aragonite calcium carbonate; derived from a search for surface states (r2SCAN) (remark: may differ on a face or cut of like energy); bulk bandgap retention at the surface with a semilocal functional: 95 %